First-principles data

1. Nb3Rh (Fm-3m, #225): PET-OMat-S (machine-learned potential) formation energy -0.2 eV atom⁻¹